Calculated properties

* MgCrO₄ (Cmcm, #63): r²SCAN+rVV10 elongation of the crystal's equilibrium form 1.14, Wulff shape flatness 1.36, area fraction of the dominant facet family in the Wulff shape 39 %, weighted surface energy of the Wulff shape 0.76 J m-2, E_form (5 nm NP) -2.237 eV per atom, sphericity of the Wulff shape 0.91
* Fe2Co3Al (Cmmm): r²SCAN elongation of the crystal's equilibrium form 1.01, Wulff shape flatness 1.05, weighted surface energy of the Wulff shape 2.641 J m-2, E_form (5 nm NP) -0.082 eV per atom, sphericity of the Wulff shape 0.94
* MgTi4N5 (Immm): r²SCAN elongation of the crystal's equilibrium form 1.02, Wulff shape flatness 1.001, area fraction of the dominant facet family in the Wulff shape 67 %, weighted surface energy of the Wulff shape 1.41 J m-2, E_form (5 nm NP) -1.677 eV per atom, sphericity of the Wulff shape 0.81
* AgZn₂AlSe₄ (I-42m, #121): r²SCAN+rVV10 elongation of the crystal's equilibrium form 1, Wulff shape flatness 1.01, area fraction of the dominant facet family in the Wulff shape 47 %, weighted surface energy of the Wulff shape 0.555 J m-2, E_form (5 nm NP) -0.655 eV per atom, sphericity of the Wulff shape 0.93
* ScPd12B6 (Cmc21): r²SCAN (remark: with most of the surface rearranged) elongation of the crystal's equilibrium form 1.05, Wulff shape flatness 1.015, area fraction of the dominant facet family in the Wulff shape 23 %, weighted surface energy of the Wulff shape 1.41 J m-2, E_form (5 nm NP) -0.113 eV per atom, sphericity of the Wulff shape 0.96
* theta-TaN (P-6m2): r²SCAN elongation of the crystal's equilibrium form 1.07, Wulff shape flatness 1, area fraction of the dominant facet family in the Wulff shape 19 %, weighted surface energy of the Wulff shape 3.29 J m-2, E_form (5 nm NP) -1.066 eV per atom, sphericity of the Wulff shape 0.98
* TiMoN₂ (Pmmn, #59): r²SCAN elongation of the crystal's equilibrium form 1.26, Wulff shape flatness 1.04, weighted surface energy of the Wulff shape 2.31 J m-2, E_form (5 nm NP) -1.014 eV per atom, sphericity of the Wulff shape 0.932
* FeMoO₄Cl (P4/nmm, #129): r²SCAN+U+rVV10 elongation of the crystal's equilibrium form 1, Wulff shape flatness 1.47, area fraction of the dominant facet family in the Wulff shape 31 %, weighted surface energy of the Wulff shape 0.43 J m-2, E_form (5 nm NP) -1.617 eV per atom, sphericity of the Wulff shape 0.90
* Y₅As₂Se (Pnma, #62): r²SCAN+rVV10 elongation of the crystal's equilibrium form 1.07, Wulff shape flatness 1.1, area fraction of the dominant facet family in the Wulff shape 37 %, weighted surface energy of the Wulff shape 1.069 J m-2, E_form (5 nm NP) -1.114 eV per atom, sphericity of the Wulff shape 0.94
* Rb₃SmF₆ (P2₁/c, #14): r²SCAN+rVV10 elongation of the crystal's equilibrium form 1.01, Wulff shape flatness 1.026, area fraction of the dominant facet family in the Wulff shape 19 %, weighted surface energy of the Wulff shape 0.38 J m-2, E_form (5 nm NP) -3.491 eV per atom, sphericity of the Wulff shape 0.96
* YRh₂Si₂ (I4/mmm, #139): r²SCAN elongation of the crystal's equilibrium form 1, Wulff shape flatness 1.26, area fraction of the dominant facet family in the Wulff shape 36.2 %, weighted surface energy of the Wulff shape 1.83 J m-2, E_form (5 nm NP) -0.956 eV per atom, sphericity of the Wulff shape 0.95
* ScGeO (P4/nmm, #129): r²SCAN+rVV10 elongation of the crystal's equilibrium form 1.01, Wulff shape flatness 1, area fraction of the dominant facet family in the Wulff shape 65 %, weighted surface energy of the Wulff shape 1.11 J m-2, E_form (5 nm NP) -2.155 eV per atom, sphericity of the Wulff shape 0.91
* Sc₅CN₄ (I4/m, #87): r²SCAN elongation of the crystal's equilibrium form 1.05, Wulff shape flatness 1, weighted surface energy of the Wulff shape 1.363 J m-2, E_form (5 nm NP) -1.615 eV per atom, sphericity of the Wulff shape 0.81
* Sb₂S (P-3m1, #164): r²SCAN+D4 elongation of the crystal's equilibrium form 1, Wulff shape flatness 2.23, area fraction of the dominant facet family in the Wulff shape 46 %, weighted surface energy of the Wulff shape 0.31 J m-2, E_form (5 nm NP) -0.029 eV per atom, sphericity of the Wulff shape 0.84
* Gd₂W₂O₉ (P2₁/c, #14): r²SCAN elongation of the crystal's equilibrium form 1.05, Wulff shape flatness 1.23, sphericity of the Wulff shape 0.905
* CaVP₂O₇ (P-1, #2): r²SCAN+U elongation of the crystal's equilibrium form 1.092, Wulff shape flatness 1.36, area fraction of the dominant facet family in the Wulff shape 29 %, weighted surface energy of the Wulff shape 0.66 J m-2, E_form (5 nm NP) -2.726 eV per atom, sphericity of the Wulff shape 0.85
* Ca₂Au₂Hg (P4/mbm, #127): r²SCAN+rVV10 elongation of the crystal's equilibrium form 1, Wulff shape flatness 1.05, area fraction of the dominant facet family in the Wulff shape 40 %, weighted surface energy of the Wulff shape 0.84 J m-2, E_form (5 nm NP) -0.564 eV per atom, sphericity of the Wulff shape 0.95
* Sc₅As₂ (C2/c, #15): r²SCAN elongation of the crystal's equilibrium form 1.07, Wulff shape flatness 1.03, area fraction of the dominant facet family in the Wulff shape 20 %, weighted surface energy of the Wulff shape 1.16 J m-2, E_form (5 nm NP) -0.718 eV per atom, sphericity of the Wulff shape 0.96
* GaGe₂Bi (I-42d, #122): r²SCAN+rVV10 elongation of the crystal's equilibrium form 1, Wulff shape flatness 1.003, weighted surface energy of the Wulff shape 0.71 J m-2, E_form (5 nm NP) 0.262 eV per atom, sphericity of the Wulff shape 0.94
* C15 ScNi₂: r²SCAN elongation of the crystal's equilibrium form 1, Wulff shape flatness 1, weighted surface energy of the Wulff shape 2.077 J m-2, E_form (5 nm NP) -0.277 eV per atom, sphericity of the Wulff shape 0.99
* TaNiTe₂ (Pmna, #53): r²SCAN+rVV10 elongation of the crystal's equilibrium form 1.13, Wulff shape flatness 4.38, area fraction of the dominant facet family in the Wulff shape 67 %, weighted surface energy of the Wulff shape 0.45 J m-2, E_form (5 nm NP) -0.299 eV per atom, sphericity of the Wulff shape 0.65
* Ti₅VC₅ (C2/m, #12): r²SCAN elongation of the crystal's equilibrium form 1.09, Wulff shape flatness 1.078, area fraction of the dominant facet family in the Wulff shape 36 %, weighted surface energy of the Wulff shape 1.78 J m-2, E_form (5 nm NP) -0.677 eV per atom, sphericity of the Wulff shape 0.80
* Ti5Si3 (P63/mcm): r²SCAN+rVV10 elongation of the crystal's equilibrium form 1, Wulff shape flatness 1.14, area fraction of the dominant facet family in the Wulff shape 31 %, weighted surface energy of the Wulff shape 2.496 J m-2, E_form (5 nm NP) -0.524 eV per atom, sphericity of the Wulff shape 0.97
* Ti₈C₂N₃ (C2/m, #12): r²SCAN elongation of the crystal's equilibrium form 1.03, Wulff shape flatness 1.05, area fraction of the dominant facet family in the Wulff shape 59 %, weighted surface energy of the Wulff shape 1.995 J m-2, E_form (5 nm NP) -1.112 eV per atom, sphericity of the Wulff shape 0.83